{"formula": "Ba2CdSb2", "sg": "Cmc21", "xc": "PBEsol", "average volume per atom [Å³/atom]": 36.6}